Computed values

PBEsol gives a 2D form of CdBr2 (remark: without LO-TO splitting) a highest phonon wavenumber at q = 0 (without LO–TO splitting) of 178 cm^-1.
SevenNet-l3i5 (machine-learned potential) predicts that SrCa2F6 (P-3m1) (remark: without LO-TO splitting) has a highest phonon wavenumber at q = 0 (without LO–TO splitting) of 354 cm^-1.
PET-MAD-S 1.6 (machine-learned potential) gives ordered Sc0.5In0.5N (#123) (remark: without LO-TO splitting) a highest phonon wavenumber at q = 0 (without LO–TO splitting) of 518 cm^-1.
PBE gives Ti2GaAl (P4/mmm) (+2.25% biaxial strain in the (001) plane, other dimensions held) (remark: without LO-TO splitting) a highest phonon wavenumber at q = 0 (without LO–TO splitting) of 277 cm^-1.
PET-OMat-S (machine-learned potential) gives Co5Ni3Si2Ge2 (Pmm2) (remark: without LO-TO splitting) a highest phonon wavenumber at q = 0 (without LO–TO splitting) of 413 cm^-1.
PET-OMat-S (machine-learned potential) predicts that CoAgCu3 (#107) (remark: without LO-TO splitting) has a highest phonon wavenumber at q = 0 (without LO–TO splitting) of 246 cm^-1.
MEAM (force field) predicts that hcp Y (biaxially strained by -1.2% in the (0001) plane) (remark: without LO-TO splitting) has a highest phonon wavenumber at q = 0 (without LO–TO splitting) of 141 cm^-1.
PET-OMAD-S (machine-learned potential) gives BiF3 (Fm-3m) (remark: without LO-TO splitting) a highest phonon wavenumber at q = 0 (without LO–TO splitting) of 345 cm^-1.